Simulation summary

Crystal, Space group, System, Method, Remark, Result
electrically neutral 180° domain boundary in a monolayer of GeSe in the SnS structure type, -, "at +2% strain along the armchair axis with the other axis held, started between two rows, two walls per 10 cells", GGA-PBEsol, "not checked against measurements; the wall may be at a saddle, and functionals differ widely", domain wall energy (negative if stripe domains are favored) 46.86 meV/Å; domain-wall width estimated from the steepest between-row gradient 8.0 Å; maximum polar displacement within a domain as a fraction of the single-domain value 0.95
AlN, -, "aluminum interstitial (Al_i), charge -1, C1 symmetry, atom: the defect's Al, with 2 N and 5 Al as neighbours", r²SCAN, the structure may be metastable in r2SCAN; the structure changed as it relaxed, "highest single-atom vibrational wavenumber with all other atoms frozen 588 cm⁻¹; ν̃_E (intermediate-stiffness axis, all other atoms fixed) 326 cm⁻¹; lowest principal Einstein frequency of the atom with the rest of the lattice held fixed 293 cm⁻¹"
"dissociative ionization of gaseous YCl2(NiPr2) by electron impact to give YCl2, rearranged NiPr2⁺ and 2 outgoing electrons", -, -, PBE0-D3(BJ)//ωB97X-D3(BJ), not checked against measurements, thermodynamic energy threshold E_thr at 0 K 8.45 eV
gas-phase dissociation PH(NEtMe)2 → P(NEtMe)2 + H, -, -, ωB97M-V//ωB97X-D3(BJ), not checked against measurements, BDE(0 K) 3.24 eV
Al diffusion along the Σ13 (320)[001] symmetric tilt grain boundary in fcc Cu, -, -, GGA-PBEsol, the same calculation in r2SCAN missed its lab check, diffusion barrier of the Al_CuV_Cu pair along [001] 0.76 eV; diffusion barrier of the Al_CuV_Cu pair along [2-30] 1.39 eV; migration activation energy E_m of interstitial(cy) Al parallel to [001] 1.02 eV; migration activation energy E_m of interstitial(cy) Al parallel to [2-30] 1.57 eV
wurtzite CdSe, -, iron interstitial (Fe_i), r2SCAN+rVV10, -, "Q_Bader(Fe), q = +2 0.87 e; Q_Bader(Fe), q = +1 0.59 e"
amorphous In-Ga-Zn oxide (In:Ga:Zn = 2:1:1), -, "O atom (of a hydroxyl; neighbours Zn at 2.02 Å (which has 4 O), In at 2.11 Å (6 O); H at 0.973 Å; 0.97 Å from the defect) at interstitial H (charge -1; as a hydroxyl; nearest metals Zn at 2.6 Å, Ga at 2.7 Å, In at 2.7 Å, In at 2.7 Å and Zn at 3.1 Å)", r²SCAN, "not checked against measurements; a learned potential made the glass; it may ionize in a larger cell; metals trap two of the electrons, and in HSE06 such forms are almost never as stable as charge +1; without the cell's charged background, about 0.2 eV higher per unit of positive charge; with the core hole its sign may differ", O 1s XPS binding energy shift (initial-state approximation) referenced to the mean of all O sites in the defect-free film 0.12 eV; defect-induced initial-state shift in the O 1s binding energy of the same atom 0.25 eV
fluorinated bixbyite In2O3(111) surface (3.4 bridging F/nm²), -, "C atom (in CHO2; bonded to H and 2 O) of reacted HCOOH (split into CHO2 (on In) and H (on O)), adsorbate coverage of 0.56 per nm²", r2SCAN ΔSCF on r2SCAN+rVV10 geometries, "not checked against measurements; other products may be lower; less sure, as electrons probably drifted into a level that the hole pulls down", C 1s CLS (ref. C bonded to H and 2 O in HCOOH gas) -1.44 eV; final-state (screening) contribution to the C 1s binding-energy shift relative to C bonded to H and 2 O in gaseous HCOOH -2.04 eV
amorphous SiO2 with 4.1 × 10¹⁴ OH groups/cm², -, "reaction O-H* + SiMe2Cl2 → O-SiMe2Cl* + HCl (first ligand exchange), 1.45 nm² supercell", transition-state theory on HSE06-D3(BJ)//r2SCAN+rVV10 with a CCSD(T) cluster correction, r2SCAN+rVV10 missed its lab check on barriers; one patch of a glass that a learned potential made, log10(r/s⁻¹) per free site from the gas at 1 Torr and 100 °C -8.2; log10(r/s⁻¹) per free site from the gas at 1 Torr and 200 °C -6.4; log10(r/s⁻¹) per free site from the gas at 1 Torr and 300 °C -5.2; log10(r/s⁻¹) per free site from the gas at 1 Torr and 400 °C -4.4; log_10 k(100 °C) for barrier crossing by the adsorbed reactant (k in s⁻¹) -8.1; log_10 k(200 °C) for barrier crossing by the adsorbed reactant (k in s⁻¹) -4.0
"pyridine adsorbed on GaN(10-10), with one NH2 on each top Ga and one H on each top N", -, "undissociated, 1.01 molecules/nm²", r2SCAN+rVV10, -, "min. d(H···N), H-bond with surface N-H as the donor 2.22 Å"
an adlayer of atomic Ni on Ni/Si-terminated NiSi(010) (axes b < a < c), -, 1.16 nm² cell, RPBE//rev-vdW-DF2, "not checked against measurements; the surface itself rearranges; at best metastable in rev-vdW-DF2; may be far too high, as forms that rebuild the surface were set aside", "average formation energy per adsorbed species at 23.4 per square nanometre, referred to solid nickel 0.01 eV"
SiO2/Si(110), -, "Si dangling bond (backed by three O) with added OH (charge 0; 4.5 Å into the amorphous SiO2 from the interface; nearest its centre are O at 0.5 Å, H at 1.0 Å and Si at 1.3 Å) in a stack", PBEsol on HSE06 geometries, atoms' shifts narrowly missed their lab check; one small model of the interface, "initial-state Si 2p BE shift due to the defect for the atom with the lower of 2 distinct values 3.4 Å from its center -0.10 eV; defect-induced Si 2p XPS binding energy shift in the initial-state approximation for the one atom of the higher-valued of 2 types located 3.4 Å from the center of the defect -0.01 eV; defect-induced O 1s BE shift in the initial-state approximation (one atom, 3.4 Å from the defect center) 0.10 eV; defect-induced O 1s BE shift in the initial-state approximation (one atom, 3.5 Å from the defect center) 0.03 eV; defect-induced O 1s BE shift in the initial-state approximation (one atom, 3.6 Å from the defect center) -0.09 eV; defect-induced Si 2p BE shift in the initial-state approximation (one atom, 3.7 Å from the defect center) 0.17 eV"
In-Ga-O in the amorphous phase (In:Ga at. ratio 1:2), -, "O atom (bonded to 2 In and 2 Ga; 3.16 Å from the defect) at an O vacancy holding two H (charge +2; as one H on metal and a hydroxyl; the missing O was bonded to 3 Ga; nearest metals Ga at 1.8 Å, Ga at 2.3 Å, Ga at 2.7 Å, Ga at 3.0 Å and Ga at 3.0 Å)", LAK on r2SCAN geometries, "such values missed their lab check; a learned potential made the glass; the sign means little, as η is near 1", ¹⁷O quadrupolar coupling constant C_Q 2.19 MHz
bare (0001)-oriented cobalt surface, -, "Cl atom (bonded to 3 Co of the surface) of reacted WOCl4 (split into Cl3OW (on Co) and Cl (on Co)), adsorbate coverage of 1.19 per nm²", RPBE ΔSCF on r2SCAN+rVV10 geometries, "its lab check passed, but had no case like this; other products may be lower", BE(Cl 2p3/2) relative to the Fermi edge with single-line experimental calibration 198.65 eV
"aqueous conversion of [Ca(C6H6O7)(H2O)5] (dodecahedral, singlet, ligand bound by 1 alcohol OH and 2 carboxyl O, protonated at carboxyl O and coordinated alcohol O) to [Ca(C6H6O7)(H2O)7] (dodecahedral, singlet, ligand bound by 1 carboxyl O, protonated at alcohol O and carboxyl O)", -, "balanced by liquid water; ligand, in any protonation state: citrate", ωB97M-V/SMD//B3LYP-D4 with 12 explicit outer waters and a learned potential's vibrations, not checked against measurements; unsure by about 10 kJ/mol, ΔG° at 25 °C 26.0 kJ/mol
Al3Sc, Pm-3m, "randomly placed W atoms on Al sites, 5.8 per 100 lattice sites, or 8% of the Al sites", GGA-PBEsol, -, d_min(W–W) 2.53 Å; closest W···Sc contact 2.81 Å; closest W···Al contact 2.72 Å; d_min(Sc–Sc) 3.96 Å; closest Sc···Al contact 2.78 Å; d_min(Al–Al) 2.73 Å
"chlorinated α-Al2O3(0001), with 5.1 terminal Cl and 5.1 bridging OH per nm²", -, "recoil ejection of AlCl from the surface, kick along the outward normal to the group fragment of 1 Al and 1 Cl as a whole, which has 3 Al-O bonds to the surface and whose Al lies 2.09 Å below the highest atom, 1.37 nm² cell at 0 K, one trajectory after a recoil of 20.64 eV", r2SCAN molecular dynamics, -, rise of the fragment of 1 Al and 1 Cl (at 6.78 fs) 0.53 Å; rise of the fragment of 1 Al and 1 Cl (at 13.74 fs) 1.04 Å; rise of the fragment of 1 Al and 1 Cl (at 21.14 fs) 1.51 Å; rise of the fragment of 1 Al and 1 Cl (at 30.76 fs) 2.03 Å; rise of the fragment of 1 Al and 1 Cl (at 41.26 fs) 2.52 Å; rise of the fragment of 1 Al and 1 Cl (at 53.26 fs) 3.04 Å
a-InGaZnO4 model prepared by cooling at 3 K/ps, -, "O atom (neighbours Ga at 1.85 Å (which has 5 O), Zn at 2.15 Å (4 O), In at 2.23 Å (6 O), In at 2.25 Å (5 O); 2.44 Å from the defect) at an O vacancy (charge +2; the missing O was bonded to 2 In and 1 Ga; nearest metals Ga at 2.3 Å, In at 2.5 Å, Zn at 2.6 Å, In at 2.9 Å and Zn at 3.2 Å)", LAK with a full core hole on r2SCAN geometries, such values missed their lab check; a learned potential made the glass; includes a lasting rearrangement of the glass, oxygen K-edge absorption threshold shift ΔE relative to the same atom in the absence of the defect 0.29 eV; O K-edge absorption centroid shift relative to the same atom without the defect 0.00 eV
the reaction Rh(CO)2* → Rh(CO)* + CO* on Al/Rh-terminated RhAl(110) precovered with 5.9 Al(CH3) per nm², -, 1.01 nm² cell, optB88-vdW//rev-vdW-DF2, the same calculation in rev-vdW-DF2 missed its lab check on clean surfaces' barriers; the saddle has no imaginary mode on a rigid slab, "activation barrier relative to the adsorbed reactant 0.60 eV; ΔE_a,app (covered − clean), with gas-phase reference states -0.17 eV"
"amorphous Si2N2O with 1.7 NH2, 3.4 OH and 3.4 NH per nm²", -, "etch step (*NH)(*O)SiF2 + HF(g) + H2O(g) → (*NH)SiF3 + *OH + H2O(g) (HF breaking the Si-O back bond, with H2O as the proton's relay; once the site has reacted with 1 HF), at the Si that starts bonded to F at 1.58, F at 1.60, O at 1.62 and N at 1.68 Å, whose 1.62 Å bond breaks, 1.18 nm² cell", rev-vdW-DF2//r2SCAN+rVV10, "not checked against measurements; its edge-sharing tetrahedra may be unusually reactive; one patch of a glass that a learned potential made; one site of one small amorphous model; the surface is metastable, as it has a lower form", energy of the separated products relative to the separated reactants -0.34 eV; reaction energy before product desorption (relative to isolated reactants) -0.80 eV
pristine monoclinic WO3(001) slab after adding 1.8 HBr per nm² as adsorbate, -, "removal of one surface atom as WO2Br2(g), 1.08 nm² surface cell", RPBE//r2SCAN+rVV10, not checked against measurements; an upper bound, "removal energy at the easiest site found, with any ligands taken from the surface 1.17 eV"
one NH3 molecule on a suspended 1H-MoS2 monolayer with a MoS₆ vacancy (one Mo plus its six S neighbours), -, -, HSE06-D3(BJ) on r2SCAN+rVV10 geometries, "r2SCAN+rVV10 missed its lab check on the few such cases measured; the empty opening is metastable; one such state, which may not be the lowest", chemisorbed-state energy referenced to the gas phase -1.65 eV
(001)-oriented polar orthorhombic Hf0.5Zr0.5O2 (space group Pca2_1) between short-circuited tantalum-terminated TaN(111) electrodes, -, "8 cation planes thick, ordered alloy, rock-salt TaN strained to fit the film, abrupt single-domain model, polarization counted from cubic fluorite, with 1/2 O removed for each outermost cation at its top interface", PBEsol with a finer k-mesh on r2SCAN+rVV10 geometries, not checked against measurements; an electrode reconstructed, excess energy of the P↑ state over the P↓ state 0.12 J m-2
the aqueous cleavage of the Mo-O bond of MoO2(OH)-OMoO2OH (a cluster model of MoO3) by HF with H3O⁺, -, "3 further explicit waters, etchant at 1 mol/L, its parts already together, an alternative to the lowest path found, a path on which the metal first binds the new group", LC-ωPBE-D3(BJ)/SMD//B3LYP-D4, "this method missed its lab check; the metal has fewer neighbors than in many solids, so may react far more easily than its film; the metal may hold too few waters; ωB97M-V's barriers on metals are below measured ones; forms with a further bridge, which can be much lower, were left out", largest free energy barrier at 25 °C measured from the reactants or any preceding minimum 35.6 kJ/mol
"Si(111), with one OH on each top Si atom", -, "surface Si atom (bonded to 3 Si, and to O of the adsorbate; 2.4 Å below the adsorbate-free surface's top heavy atom) beside reacted MoO2Cl2 (split into Cl2MoO (on O) and O (on Si)), coverage 0.87 per nm²", r2SCAN+rVV10, an idealized termination; other products may be lower, shortest Si-Si bond distance 2.30 Å; maximum Si–Si bond length 2.37 Å; r(Si_surf–O_ads) 1.72 Å
non-crystalline In–Ga–Zn oxide with [In]:[Ga]:[Zn] = 1:4:1, -, "O atom (bonded to 1 In, 1 Ga and 1 Zn at 1.82 to 2.18 Å), pristine structure from quench run 5", HSE06 on r2SCAN geometries, such values missed their lab check; a learned potential made the glass, ¹⁷O quadrupolar coupling constant C_Q 4.24 MHz
"silicon-rich a-SiN:H ([H] = 13 at.%, cell composition Si52N56H16)", -, "reaction Si-N + HBr → Si-Br + H-N of one molecule with one Si-N bond, single representative site, d(Si–N) = 1.75 Å, attacked Si coordination: 1 H + 3 N, leaving N coordination: 3 Si, ∠Si–N–Si = 108° and 133° to the breaking bond", r2SCAN+rVV10, the glass is a bond-switching model; the highest of 2 saddles, ZPE correction to the barrier measured from the separated reactants (free gas and empty glass) 0.00 eV
V_Ga near the interface of SiO2 with the (1-100) face of GaN, -, "4.3 Å into the GaN from interface 2, at a site bonded to 4 N, Fermi level at the VBM of GaN, against α-Ga", HISS, one site in one model; the defect moves or rebonds away from this site; a hybrid's energy for a metal is a doubtful reference; not checked against measurements, E_f (q = +1) 7.31 eV
4H-CSi, "P63mc, #186", "iron at the silicon position (Fe_Si), 4H polytype, hexagonal silicon site, q = +2, 2 unpaired spins, without phonon-carrier scattering, defect density 1e20 cm⁻³, orientation-averaged", r2SCAN + T-matrix and Boltzmann transport, this method missed its lab check on dopants that give free carriers; the defect's scattering is probably a little low; leaves out scattering by the defect's spin or reorientation, κ_ph at 300 K for a 20 nm phonon-boundary scattering length 24.4 W/(m·K); κ_ph at 300 K for a 100 nm phonon-boundary scattering length 52.4 W/(m·K); κ_ph at 300 K for a 1000 nm phonon-boundary scattering length 106 W/(m·K)
S substituting for O near the interface of amorphous HfO2 on single-layer MoS2, -, "0.9 Å into the amorphous HfO2 from interface 2, at a site bonded to 3 Hf, Fermi level at the VBM of monolayer MoS2, against orthorhombic S8 and O2 molecules", HSE06+D3(BJ), one site in one model; includes a wider rearrangement of the stack; not converged with the cell's size; an unsure charge correction; not checked against measurements, E_f (q = +6) -6.69 eV
abstraction reaction RhCl(CO)2 + GeH3 → Rh(CO)2 + GeH3Cl in the gas phase, -, -, transition-state theory with Eckart tunneling on ωB97M-V//ωB97X-D3(BJ), "not checked against measurements; in ωB97M-V at 300 °C it's limited by collisions, so only an upper bound; overstated, as the saddle lies below the reactants", log₁₀ of the rate coefficient in cm³ molecule⁻¹ s⁻¹ at 100 °C in the high-pressure limit -9.5; log₁₀ of the rate coefficient in cm³ molecule⁻¹ s⁻¹ at 200 °C in the high-pressure limit -9.5; log₁₀ of the rate coefficient in cm³ molecule⁻¹ s⁻¹ at 300 °C in the high-pressure limit -9.4; log₁₀ of the rate coefficient in cm³ molecule⁻¹ s⁻¹ at 400 °C in the high-pressure limit -9.4
bare InP(110), -, "etch step SF4(g) → 2 F (each on 1 In) + SF2 (on 1 P) (SF4 breaking its S-F bond), 1.47 nm² cell", ωB97M-V//r2SCAN+rVV10, not checked against measurements, reaction energy with the separated reactants as the zero of energy -1.45 eV